| formula | symmetry | system | theory | remark | result |
|---|---|---|---|---|---|
| B3 MgSe | - | under biaxial strain of +1.2% in the (111) plane | DFT-PBEsol | - | energy relative to the unstrained cell 1.863 meV/atom; mean in-plane stress, positive in tension 0.968 GPa |
| RbNa2SbO4 | I-42m | - | DFT (LDA) | without LO-TO splitting | highest zone-center phonon frequency 721 cm⁻¹ |
| Pb3HgS3Se | Pmmm, No. 47 | - | DFT-PBEsol | without LO-TO splitting | highest zone-center phonon frequency 200 cm⁻¹ |
| Ru2MnAs | Fm-3m, No. 225 | - | DFT-PBEsol | without LO-TO splitting | highest zone-center phonon frequency 254 cm⁻¹ |
| AuAgS | P21/m, No. 11 | - | optB86b-vdW | - | theoretical band gap 0.78 eV |
| Al4CdAs4Se | R3m, No. 160 | - | DFT-HSE06 | - | theoretical smallest direct gap 2.391 eV |
| InTaTiC | P63mc, No. 186 | with the lattice vectors of TiVInC | TM | - | density of states within about 0.2 eV of the Fermi level 0.284 states/eV per atom |
| La4Ag3Zn | P4/mmm | at 8 GPa | DFT-r2SCAN | - | density of states within about 0.2 eV of the Fermi level 0.873 states/eV per atom |
| Bi2Ge2O7 | C2/m, No. 12 | - | DFT-HSE06 | - | density 6.821 g/cm³; mean distance to the nearest neighbour 1.846 Å; lattice constant a 7.284 Å; lattice constant b 9.312 Å; lattice constant c 4.925 Å; β of the conventional cell 100.2 ° |
| wurtzite CdSe | P63mc | +3.38% shear strain between [1-100] and [0001] | DFT (LDA) | - | energy relative to the unstrained cell 1.103 meV/atom; shear stress 0.388 GPa |
| AlZn2AgTe4 | I-42m, No. 121 | - | PET-OMat-S (machine-learned potential) | without LO-TO splitting | highest zone-center phonon frequency 300 cm⁻¹ |
| Al2In2N3Sb | Pm, No. 6 | - | SOGGA11 | - | volume 16.7 Å³ per atom |
| Sn2Pb3CdS6 | Pm, No. 6 | pressurized to 6 GPa | DFT-PBEsol | - | lattice constant a 5.654 Å; lattice constant b 3.943 Å; lattice constant c 11.93 Å; density 7.266 g/cm³; mean distance to the nearest neighbour 2.751 Å; shortest distance from Sn to its first shell of neighbours 2.707 Å |
| Bi2STeF2 | P3m1, No. 156 | - | PET-MAD-S 1.6+D3(BJ) (machine-learned potential) | - | lowest optical phonon at the zone centre (negative if imaginary) 14.60 cm⁻¹ |
| Mo2VNb5 | C2, No. 5 | - | DFT (LDA) | - | density of states within about 0.2 eV of the Fermi level 1.045 states/eV per atom |
| Cu2YMg | Fm-3m, No. 225 | - | DFT-PBEsol | doubtful: two programs disagree under PBEsol | resistivity at 300 K 25.6 μΩ cm |